Calculated properties

ordered Cs$_{0.75}$Rb$_{0.25}$CN in Fmm2, No. 42 by r²SCAN => average electron effective mass 1.15 m0